First-principles data

| Formula | Space group | Case | Method | Calculated direct band gap [eV] |
|---|---|---|---|---|
| tetragonal KAgSe (100) | P4/nmm | 13.3-Å-thick slab | DFT (PBEsol) | 0.503 |